Simulation summary

HSE06 on r2SCAN+rVV10 geometries run on Zn_Al at the 180° domain wall parallel to (21-30) in hexagonal wurtzite AlN, an IDB* with a kink every 2½ cells, whose step moves those kinks, charge -1, one defect per 82 Å² of wall (remark: not checked against measurements) finished: barrier to domain-wall motion in the defect-free reference, same wall area = 1.011 eV
PBEsol on r2SCAN+rVV10 geometries run on polar orthorhombic Pca2₁ HfO2 with an O vacancy at the 180° domain wall on (010), with the tetragonal pattern kept and the polar layers in register, at -1% biaxial strain across the polar axis, charge +2, defect at (0.25, 0.25, 0.25) of the non-polar parent's cell, 4-fold O site, one defect per 53 Å² of wall, wall moving with oxygen staying in its cation tetrahedron (remark: not checked against measurements) finished: barrier to domain-wall motion in the defect-free reference, same wall area = 0.182 eV
HSE06 on r2SCAN+rVV10 geometries run on F in place of O at the 180° domain wall on (11-20) in R3c LiNbO3, the Y wall, charge +1, defect at (0.625, 0.875, 0.25) of the non-polar parent's rhombohedral cell, one defect per 82 Å² of wall (remark: not checked against measurements) finished: barrier to domain-wall motion in the defect-free reference, same wall area = 0.219 eV
r2SCAN on r2SCAN+rVV10 geometries run on Y in place of Hf paired with a vacancy of O at the 180° domain wall on (010) in polar orthorhombic (Pca21) Hf0.5Zr0.5O2, with the tetragonal pattern reversed and the polar layers in register, which is locally Pbca, cations ordered in planes that alternate along c, charge +1, defect at (0, 0, 0) and (0.25, -0.25, -0.25) of the non-polar parent's cell, 3-fold O site, one defect per 53 Å² of wall, wall moving with oxygen crossing the cation plane (remark: not checked against measurements) finished: barrier to domain-wall motion in the defect-free reference, same wall area = 0.774 eV
HSE06 on r2SCAN+rVV10 geometries run on interstitial O at the 180° domain wall on (010) in polar orthorhombic (Pca21) Hf0.5Zr0.5O2, with the tetragonal pattern reversed and the polar layers in register, which is locally Pbca, cations ordered in planes that alternate along c, charge -2, defect at (0.5, 0, 1) of the non-polar parent's cell, one defect per 53 Å² of wall, wall moving with oxygen crossing the cation plane (remark: not checked against measurements) finished: barrier to domain-wall motion in the defect-free reference, same wall area = 0.849 eV
r2SCAN on r2SCAN+rVV10 geometries run on Sr in place of Hf paired with a vacancy of O at the 180° domain wall on (010) in polar orthorhombic (Pca21) Hf0.5Zr0.5O2, with the tetragonal pattern reversed and the polar layers in register, which is locally Pbca, cations ordered in planes that alternate along c, charge 0, defect at (0, 0, 0) and (0.25, -0.25, -0.25) of the non-polar parent's cell, 3-fold O site, one defect per 53 Å² of wall, wall moving with oxygen crossing the cation plane (remark: not checked against measurements) finished: barrier to domain-wall motion in the defect-free reference, same wall area = 0.774 eV
LDA on r2SCAN+rVV10 geometries run on substitutional Al_Hf defect at the (100) 180° domain wall of Pca2_1 Hf0.5Zr0.5O2, with the tetragonal pattern kept and the polar layers in register, cations ordered in planes that alternate along c, charge -1, defect at (0, 0, 0) of the non-polar parent's cell, one defect per 51 Å² of wall, wall moving with oxygen staying in its cation tetrahedron (remark: not checked against measurements; depends on the cell's width) finished: barrier to domain-wall motion in the defect-free reference, same wall area = 0.293 eV
LDA on r2SCAN+rVV10 geometries run on Sc in place of Al paired with a vacancy of N at the 180° domain wall on (11-20) in wurtzite AlN, the armchair inversion boundary, charge +1, defect at (0.333, 0.667, 0) and (0.333, 0.667, -0.5) of the non-polar parent's cell, one defect per 107 Å² of wall, wall moving held flat (remark: not checked against measurements) finished: barrier to domain-wall motion in the defect-free reference, same wall area = 1.946 eV
r2SCAN on r2SCAN+rVV10 geometries run on La_Hf–V_O pair at the 180° domain wall lying in the (100) plane of the polar o-phase (Pca2₁) of Hf0.5Zr0.5O2, with the tetragonal pattern reversed and the polar layers in register, cations ordered in planes that alternate along c, charge +1, defect at (0, 0, 0) and (-0.25, -0.25, -0.25) of the non-polar parent's cell, 3-fold O site, one defect per 51 Å² of wall, wall moving with oxygen crossing the cation plane (remark: not checked against measurements) finished: barrier to domain-wall motion in the defect-free reference, same wall area = 0.105 eV
r2SCAN+rVV10 run on substitutional Yb_Hf defect at the (010) 180° domain wall of Pca2_1 Hf0.5Zr0.5O2, with the tetragonal pattern reversed and the polar layers in register, which is locally Pbca, cations ordered in planes that alternate along c, charge -1, defect at (0, 0, 0) of the non-polar parent's cell, one defect per 53 Å² of wall, wall moving with oxygen crossing the cation plane (remark: not checked against measurements) finished: barrier to domain-wall motion in the defect-free reference, same wall area = 0.743 eV
r2SCAN on r2SCAN+rVV10 geometries run on Y in place of Hf at the 180° domain wall on (010) in polar orthorhombic (Pca21) HfO2, with the tetragonal pattern reversed and the polar layers in register, which is locally Pbca, charge -1, defect at (0, 0, 0) of the non-polar parent's cell, one defect per 53 Å² of wall, wall moving with oxygen staying in its cation tetrahedron (remark: not checked against measurements) finished: barrier to domain-wall motion in the defect-free reference, same wall area = 2.063 eV
LDA on r2SCAN+rVV10 geometries run on co-substituted Y_Al–O_N pair at the 180° (10-10) DW in wurtzite-phase AlN, the zigzag inversion boundary IDB*, charge +1, defect at (0.333, 0.667, 0) and (-0.333, 0.333, 0) of the non-polar parent's cell, one defect per 93 Å² of wall, wall moving held flat (remark: not checked against measurements) finished: barrier to domain-wall motion in the defect-free reference, same wall area = 2.976 eV
LDA on r2SCAN+rVV10 geometries run on La_Zr–V_O pair at the 180° domain wall lying in the (010) plane of the polar o-phase (Pca2₁) of ZrO2, with the tetragonal pattern kept and the polar layers in register, charge +1, defect at (0, 0, 0) and (0.25, -0.25, 0.25) of the non-polar parent's cell, 3-fold O site, one defect per 54 Å² of wall, wall moving with oxygen staying in its cation tetrahedron (remark: not checked against measurements) finished: barrier to domain-wall motion in the defect-free reference, same wall area = 0.174 eV
PBEsol on r2SCAN+rVV10 geometries run on proton bound to O at the 180° domain wall on (11-20) in R3c LiTaO3, the Y wall, charge +1, defect at (0.25, 0.625, 0.875) of the non-polar parent's rhombohedral cell, one defect per 81 Å² of wall (remark: not checked against measurements) finished: barrier to domain-wall motion in the defect-free reference, same wall area = 0.105 eV
r2SCAN on r2SCAN+rVV10 geometries run on Mg in place of Al at the 180° domain wall on (21-30) in wurtzite AlN, an IDB* with a kink every 2½ cells, whose step moves those kinks, at -2% biaxial strain across the polar axis, charge -1, one defect per 81 Å² of wall (remark: not checked against measurements) finished: barrier to domain-wall motion in the defect-free reference, same wall area = 1.248 eV
r2SCAN+rVV10 run on substitutional N_O defect at the (010) 180° domain wall of Pca2_1 HfO2, with the tetragonal pattern kept and the polar layers in register, charge -1, defect at (0.25, 0.25, 0.25) of the non-polar parent's cell, 4-fold O site, one defect per 53 Å² of wall, wall moving with oxygen staying in its cation tetrahedron (remark: not checked against measurements) finished: barrier to domain-wall motion in the defect-free reference, same wall area = 0.264 eV
PBEsol on r2SCAN+rVV10 geometries run on Ti_Al at the 180° domain wall parallel to (21-30) in hexagonal wurtzite AlN, an IDB* with a kink every 2½ cells, whose step moves those kinks, charge +1, one defect per 82 Å² of wall (remark: not checked against measurements) finished: barrier to domain-wall motion in the defect-free reference, same wall area = 0.940 eV
r2SCAN+rVV10 run on Nb replacing Ti at the 180° (100) DW in tetragonal-phase PbTiO3, with a and b clamped to SrTiO3, charge +1, defect at (0.5, 0.5, 0.5) of the non-polar parent's cell, one defect per 145 Å² of wall, wall moving held flat (remark: not checked against measurements) finished: barrier to domain-wall motion in the defect-free reference, same wall area = 0.753 eV
PBEsol on r2SCAN+rVV10 geometries run on substitutional La_Hf defect at the (010) 180° domain wall of Pca2_1 HfO2, with the tetragonal pattern kept and the polar layers in register, charge -1, defect at (0, 0, 0) of the non-polar parent's cell, one defect per 53 Å² of wall, wall moving with oxygen staying in its cation tetrahedron (remark: not checked against measurements) finished: barrier to domain-wall motion in the defect-free reference, same wall area = 0.234 eV
LDA on r2SCAN+rVV10 geometries run on H in place of N at the 180° domain wall on (11-20) in wurtzite AlN, the armchair inversion boundary, charge +2, one defect per 107 Å² of wall, wall moving held flat (remark: not checked against measurements) finished: barrier to domain-wall motion in the defect-free reference, same wall area = 1.946 eV
HSE06 on r2SCAN+rVV10 geometries run on proton bonded to O at the 180° domain wall on (100) in polar orthorhombic (Pca2₁) Hf0.5Zr0.5O2, with the tetragonal pattern kept and the polar layers in register, cations ordered in planes that alternate along c, charge +1, defect at (0.25, 0.25, 0.25) of the non-polar parent's cell, 4-fold O site, one defect per 51 Å² of wall, wall moving with oxygen staying in its cation tetrahedron (remark: not checked against measurements; depends on the cell's width) finished: barrier to domain-wall motion in the defect-free reference, same wall area = 0.297 eV
r2SCAN+rVV10 run on a proton bound to O at the 180° domain wall on (100) in polar orthorhombic (Pca21) ZrO2, with the tetragonal pattern reversed and the polar layers in register, charge +1, defect at (0.25, 0.75, 0.25) of the non-polar parent's cell, 3-fold O site, one defect per 51 Å² of wall, wall moving with oxygen crossing the cation plane (remark: not checked against measurements) finished: barrier to domain-wall motion in the defect-free reference, same wall area = 0.077 eV
HSE06 on r2SCAN+rVV10 geometries run on substitutional Be_Hf defect at the (010) 180° domain wall of Pca2_1 Hf0.5Zr0.5O2, with the tetragonal pattern reversed and the polar layers in register, which is locally Pbca, cations ordered in planes that alternate along c, charge -2, defect at (0, 0, 0) of the non-polar parent's cell, one defect per 53 Å² of wall, wall moving with oxygen crossing the cation plane (remark: not checked against measurements) finished: barrier to domain-wall motion in the defect-free reference, same wall area = 0.849 eV
r2SCAN+rVV10 run on substitutional F_O defect at the (010) 180° domain wall of Pca2_1 HfO2, with the tetragonal pattern reversed and the polar layers in register, which is locally Pbca, charge +1, defect at (0.25, 0.75, 0.25) of the non-polar parent's cell, 3-fold O site, one defect per 53 Å² of wall, wall moving with oxygen crossing the cation plane (remark: not checked against measurements) finished: barrier to domain-wall motion in the defect-free reference, same wall area = 0.826 eV
LDA on r2SCAN+rVV10 geometries run on Na in place of Pb at the 180° domain wall on (100) in tetragonal PbTiO3, with a and b clamped to SrTiO3, charge -1, defect at (0, 0, 0) of the non-polar parent's cell, one defect per 65 Å² of wall, wall moving held flat (remark: not checked against measurements; may not be converged with the cell's length) finished: barrier to domain-wall motion in the defect-free reference, same wall area = 0.360 eV
PBEsol on r2SCAN+rVV10 geometries run on ferroelectric Pca21 HfO2 with the Al_Hf–V_O pair at a head-to-tail 90° (011) domain wall, a twin that exchanges b and c, by the operation (a,c,b), charge +1, defect at (0, 0, 0) and (0.25, -0.25, -0.25) of the non-polar parent's cell, 3-fold O site, one defect per 74 Å² of wall, wall moving with oxygen staying in its cation tetrahedron (remark: not checked against measurements) finished: barrier to domain-wall motion in the defect-free reference, same wall area = 0.079 eV
r2SCAN on r2SCAN+rVV10 geometries run on B_Al at the 180° domain wall parallel to (10-10) in hexagonal wurtzite AlN, the zigzag inversion boundary IDB*, at +4% biaxial strain across the polar axis, charge 0, one defect per 94 Å² of wall, wall moving held flat (remark: not checked against measurements) finished: barrier to domain-wall motion in the defect-free reference, same wall area = 2.039 eV
r2SCAN on r2SCAN+rVV10 geometries run on Si_Al at the 180° domain wall parallel to (21-30) in hexagonal wurtzite AlN, an IDB* with a kink every 2½ cells, whose step moves those kinks, at -2% biaxial strain across the polar axis, charge +1, one defect per 81 Å² of wall (remark: not checked against measurements) finished: barrier to domain-wall motion in the defect-free reference, same wall area = 1.248 eV
r2SCAN+rVV10 run on substitutional Nb_Zr defect at the (010) 180° domain wall of Pca2_1 ZrO2, with the tetragonal pattern reversed and the polar layers in register, which is locally Pbca, charge +1, defect at (0, 0, 0) of the non-polar parent's cell, one defect per 54 Å² of wall, wall moving with oxygen crossing the cation plane (remark: not checked against measurements) finished: barrier to domain-wall motion in the defect-free reference, same wall area = 0.656 eV
LDA on r2SCAN+rVV10 geometries run on Ca in place of Ba at the 180° domain wall on (100) in tetragonal BaTiO3, with a and b clamped to SrTiO3, charge 0, defect at (0, 0, 0) of the non-polar parent's cell, one defect per 65 Å² of wall, wall moving held flat (remark: not checked against measurements; may not be converged with the cell's length) finished: barrier to domain-wall motion in the defect-free reference, same wall area = 0.350 eV
HSE06 on r2SCAN+rVV10 geometries run on Sc substituting for Ga paired with an N vacancy at the 180° domain wall on (10-10) in wurtzite GaN, the zigzag inversion boundary IDB*, charge +1, defect at (0.333, 0.667, 0) and (-0.333, 0.333, 0) of the non-polar parent's cell, one defect per 99 Å² of wall, wall moving held flat (remark: not checked against measurements) finished: barrier to domain-wall motion in the defect-free reference, same wall area = 3.425 eV
r2SCAN+rVV10 run on substitutional Gd_Hf defect at the (100) 180° domain wall of Pca2_1 Hf0.5Zr0.5O2, with the tetragonal pattern reversed and the polar layers in register, cations ordered in planes that alternate along c, charge -1, defect at (0, 0, 0) of the non-polar parent's cell, one defect per 51 Å² of wall, wall moving with oxygen crossing the cation plane (remark: not checked against measurements) finished: barrier to domain-wall motion in the defect-free reference, same wall area = 0.112 eV